Simulation summary

[Boltzmann equation in r²SCAN+rVV10] monoclinic ordered CdSnAs0.5P1.5 (space group C2): off-diagonal share of the lattice thermal conductivity at 300 K from r2SCAN Boltzmann transport = 0.43 %, ratio of κL in the most conductive direction to that in the least conductive at 300 K (Boltzmann transport, r²SCAN) = 1.14, minimum principal component of κph(300 K) from the BTE at the r²SCAN level = 11.18 W/m·K, average frequency-normalised phonon linewidth at 300 K (Boltzmann transport, r2SCAN) = 0.87 %, r2SCAN BTE lattice thermal conductivity at 300 K, averaged over x, y and z = 11.94 W/m·K
[r²SCAN+U] Au2V2O7 (space group C2/c): K0 = 33 GPa